Computed values

crystal, space group, experiment, theory, result
Bi2CuSbSe5, "Cmc21, #36", -, r2SCAN+rVV10, electron effective mass along the a axis 0.14 m0; me* along c 0.25 m0; b-axis electron effective mass 0.98 m0
Pa3P4, "I-43d, #220", -, r2SCAN, unscreened Drude plasma energy 2.32 eV; lowest plasmon frequency 17.82 eV; opaque-surface solar absorptance α_sol 52 %; VLT (10 nm film) 19 %; mean imaginary part of the interband dielectric function from 800 to 2500 nm 17
AlPNCl5, P-1, -, r2SCAN+rVV10, 3p orbital population per Cl atom (occupied states) 5.3; occupied Cl 3p band center relative to the valence band maximum -1.99 eV
Ti2CuZn5, "I4/mmm, #139", -, r2SCAN, size of the Cu NMR quadrupolar coupling CQ 0.562 MHz; highest nuclear quadrupole resonance frequency of copper 0.281 MHz
BaPd4As3, "P4/mmm, #123", -, r2SCAN, density of states at the Fermi level 0.53 per eV per atom
Mg3Cu2, "P-3m1, #164", -, r2SCAN, average QTAIM charge of Mg 1.45 e; average QTAIM charge of Cu -2.17 e
MgIn2Ga3, C2/c, -, r2SCAN, "ωp 7.59 eV; rms Fermi velocity ⟨v_F²⟩^(1/2) 11.3 ×10⁵ m/s; ρ0λ product 10.2 ×10⁻¹⁶ Ω m²; ħω_p,min 6.89 eV; ħω_p (max) 8.34 eV; resistivity–mean free path product along the best axis 8.61 ×10⁻¹⁶ Ω m²"
Ba2PtIn3, Cm, -, r2SCAN, real part of the dielectric function at 633 nm -1.2; absorptive part ε2 of the complex permittivity for 633 nm light 16
PbO2, "I41/amd, #141", "PbO2 (β, P42/mnm): optical gap = 1.7 eV", HSE06, calculated energy gap 0.66 eV
Ba2ScAlTe5, "Cmc21, #36", -, r2SCAN+rVV10, formation energy from the elements -1.52 eV per atom
Ge2SiAs3, "C2/m, #12", -, r2SCAN+rVV10, valence band DOS mass 1.8 m0; effective density of states for holes at T = 300 K 6.1e+19 cm^-3; energy separation between the two highest valence bands 0.33 eV
La3ZnAl, "Cmcm, #63", -, r2SCAN, density of states at the Fermi level 0.68 per eV per atom
CaScIrO6, P-31c, -, r2SCAN, dNN(Ir–O) 1.90 Å; dNN(Sc–O) 2.09 Å; dNN(Ca–O) 2.36 Å
La4YSe5, "I4/m, #87", -, r2SCAN+rVV10, λ_dip (reflectance) 400 nm; reflectivity at the dip 8 %
Y4GaTeSe2, "P2/m, #10", -, r2SCAN+rVV10, Im ε_inter at ħω = 0.5 eV 13; Im ε_inter at ħω = 0.75 eV 18; Im ε_inter at ħω = 1 eV 17; Im ε_inter at ħω = 1.25 eV 14; Im ε_inter at ħω = 1.5 eV 12; Im ε_inter at ħω = 2 eV 8.1
La3Ni4Cu2, C2/m, -, r2SCAN, color coordinate L* 81; a* 0.00; CIE b* 1; CIELAB chroma C* 1
2H-AlN, -, "band gap = 6.2 eV (2H, 300 K)", GW (G0W0 from r2SCAN), calculated direct gap Eg^dir 6.36 eV; Z(VBM) 0.80; Z(CBM) 0.83
LiCl5, "Cm, #8", -, r2SCAN+rVV10, in-plane electron effective mass 6.8 m0; conduction-band density-of-states effective mass 2.8 m0; effective density of states in the conduction band at 300 K 1.2e+20 cm^-3; energy separation between the two lowest conduction bands 0.93 eV; hole mass 3.4 m0; intralayer hole effective mass 2.6 m0
KSn2(AsO4)3, "R-3c, #167", -, r2SCAN, average QTAIM charge of K 0.90 e; average QTAIM charge of Sn 2.75 e; average QTAIM charge of As 2.92 e; average QTAIM charge of O -1.26 e
Sr6FeN5, P63/mcm, -, r2SCAN, K/G 2.17; P-wave velocity VP 5.00 km s⁻¹; shear wave velocity 2.67 km s⁻¹; mean sound velocity vm 2.98 km s⁻¹; θ_Debye 324 K; amorphous limit of the lattice thermal conductivity 0.77 W/(m K)
La2IrB10, "Pbam, #55", -, r2SCAN, calculated energy gap 0.00 eV
hexagonal Rb3Bi, P63/mmc, -, r2SCAN+rVV10, 4p orbital population per Rb atom (occupied states) 6.0; occupied Rb 4p band center relative to the valence band maximum -12.34 eV; 6s orbital population per Bi atom (occupied states) 1.8; occupied Bi 6s band center relative to the valence band maximum -8.97 eV; 6p orbital population per Bi atom (occupied states) 4.7; occupied Bi 6p band center relative to the valence band maximum -0.37 eV
C2H8CdCl2N4S2, Pmn21, -, r2SCAN+rVV10, 4d orbital population per Cd atom (occupied states) 10; occupied Cd 4d band center relative to the valence band maximum -7.21 eV; 2p orbital population per C atom (occupied states) 1.9; occupied C 2p band center relative to the valence band maximum -5.97 eV; 2p orbital population per N atom (occupied states) 4.1; occupied N 2p band center relative to the valence band maximum -5.74 eV
Zr7O11N2, "P1, #1", -, r2SCAN, K/G 2.17; P-wave velocity VP 7.46 km s⁻¹; shear wave velocity 3.99 km s⁻¹; mean sound velocity vm 4.45 km s⁻¹; θ_Debye 583 K; amorphous limit of the lattice thermal conductivity 1.7 W/(m K)
Sc2ZnAl5, Pbam, -, r2SCAN, Im ε_inter at ħω = 0.5 eV 23; Im ε_inter at ħω = 0.75 eV 14; Im ε_inter at ħω = 1 eV 15; Im ε_inter at ħω = 1.25 eV 18; Im ε_inter at ħω = 1.5 eV 21; Im ε_inter at ħω = 2 eV 32
CaYIn4, "Pmmm, #47", -, r2SCAN, Im ε_inter at ħω = 3 eV 13; Im ε_inter at ħω = 5 eV 4.9
Ba3LaFe2O9, "P-3m1, #164", -, r2SCAN, spin wave (SW) bandwidth WSW 114 meV
Cs2TlSbF6, R3, -, r2SCAN, 5s orbital population per Sb atom (occupied states) 1.6; occupied Sb 5s band center relative to the valence band maximum -5.76 eV; 5p orbital population per Sb atom (occupied states) 1.2; occupied Sb 5p band center relative to the valence band maximum -4.57 eV; 2p orbital population per F atom (occupied states) 5.7; occupied F 2p band center relative to the valence band maximum -3.54 eV
CrVO5, "Pnma, #62", -, r2SCAN+U, 3d orbital population per Cr atom (occupied states) 3.9; occupied Cr 3d band center relative to the valence band maximum -5.18 eV; 3d orbital population per V atom (occupied states) 2.9; occupied V 3d band center relative to the valence band maximum -3.45 eV; 2p orbital population per O atom (occupied states) 4.7; occupied O 2p band center relative to the valence band maximum -3.73 eV
NbV6Mo12, "P-1, #2", -, r2SCAN, Vzz(Nb) -0.97 ×10²¹ V/m²; EFG asymmetry (Nb) 0.31; size of the Nb NMR quadrupolar coupling CQ 7.52 MHz; highest nuclear quadrupole resonance frequency of niobium 1.24 MHz
Zr2MoB6, "P6/mmm, #191", -, r2SCAN, N_4d(EF) of Zr in states/(eV·Zr atom) 0.43; N_4d(EF) of Mo in states/(eV·Mo atom) 1.11; N_2p(EF) of B in states/(eV·B atom) 0.092
BaSr2Ag2, "P21/m, #11", -, r2SCAN, real part of the dielectric function at 633 nm -7.7; absorptive part ε2 of the complex permittivity for 633 nm light 9.3